compound	space group	theory	remark	formation energy referenced to the Pnma phases of ZrPdGe and HfPdGe [meV atom⁻¹]
HfZrPd2Ge2	Pmn21	HSE06 hybrid DFT	doubtful: it includes the strain energy of another functional's geometry	-1.549
Ge₄HfPd₄Zr₃	Pm, #6	r²SCAN+D3(BJ)+SOC	-	-0.002